Simulation summary

compound, symmetry, system, theory, IP [eV]
rhombohedral PbZnS₂(112̄0) slab, "R3m, no. 160", film thickness 5.8 Å, PBEsol, 5.42